LAK predicts that tetragonal Pb₃Zn₂S₅ (I-4m2) has a formation energy of -0.70 eV per atom.
AM05 predicts that double perovskite Sr2AlTaO6 (Fm-3m) (-1% uniaxial strain along [110]) has a calculated smallest direct gap of 3.573 eV.